O-site N near the a-Al<sub>2</sub>O<sub>3</sub>/a-InGaZn<sub>4</sub>O<sub>7</sub> interface, in the amorphous InGaZn<sub>4</sub>O<sub>7</sub>, 2.2 Å away from interface 1
functional: r2SCAN meta-GGA
remark: one site in one model; the glass itself may hold the carrier; the same calculation in HSE06 missed its lab check
thermodynamic transition level ε(0/-1) relative to the valence band maximum of amorphous InGaZn<sub>4</sub>O<sub>7</sub>: 1.02 eV

Hf-site La near the a-HfO<sub>2</sub>/a-InGaZn<sub>4</sub>O<sub>7</sub> interface, a-HfO<sub>2</sub> side, 0.8 Å from interface 1, site with 5 O nearest neighbors
functional: HSE06 hybrid DFT
remark: one site in one model; a metastable level; this method missed its lab check
thermodynamic transition level ε(0/-1) relative to the valence band maximum of amorphous InGaZn<sub>4</sub>O<sub>7</sub>: 1.15 eV
(0/-1) charge transition level below the CBM of amorphous InGaZn<sub>4</sub>O<sub>7</sub>: 1.32 eV
thermodynamic transition level ε(0/-1) relative to the valence band maximum of amorphous HfO<sub>2</sub>: 0.88 eV
(0/-1) charge transition level below the CBM of amorphous HfO<sub>2</sub>: 4.68 eV